Calculated properties

Cu(111) (clean surface), surface Cu atom (bonded to 9 Cu, and to Cd of the adsorbate; level with the adsorbate-free surface's top heavy atom; one of 3 alike) beside reacted CdMe2 (split into CH3Cd (on Cu) and CH3 (on Cu)), adsorption density 1.14 nm⁻²
functional: PBEsol ΔSCF on r2SCAN+rVV10 geometries
remark: its lab check passed, but had no case like this; other products may be lower
Cu 2p3/2 BE (vs. E_F, one-point calibration to experiment): 932.70 eV
binding energy offset of the copper 2p3/2 photoemission peak from the substrate's own peak: -0.11 eV